First-principles data

According to transition-state theory on r2SCAN+rVV10 with PBEsol's prefactor, Pd/Ru(0001) (single adatom, B step, triangular microfacet) (remark: this method missed its lab check on barriers; the program warned about an electronic state; the slab's magnetism may be an artefact; the prefactor is assumed, and may be tenfold off) has an exchange rate per path for step descent at 25 °C of 1.1e-05 s⁻¹, an exchange rate per path for step descent at 100 °C of 0.033 s⁻¹, an exchange rate per path for step descent at 250 °C of 300 s⁻¹ and an exchange rate per path for step descent at 400 °C of 46000 s⁻¹.
According to transition-state theory on PBEsol, a single Fe adatom at a close-packed step on the Ta(110) surface (remark: the same calculation in r2SCAN+rVV10 missed its lab check on barriers; the prefactor is assumed, and may be tenfold off) has an exchange rate per path for step descent at 25 °C of 11000 s⁻¹, an exchange rate per path for step descent at 100 °C of 530000 s⁻¹, an exchange rate per path for step descent at 250 °C of 4.4e+07 s⁻¹ and an exchange rate per path for step descent at 400 °C of 5.1e+08 s⁻¹.